Calculated properties

compound, system, functional, remark, Te 3d binding energy shift with respect to the pristine bulk [eV]
cadmium telluride (CdTe), "Ge replacing Cd (Ge_Cd), charge 0, atom: Te with 3 Cd at 2.84 Å and 1 Ge at 2.89 Å, 2.9 Å from the defect", HSE06 ΔSCF on r2SCAN geometries, "such values missed their lab check, which had only other elements", -0.13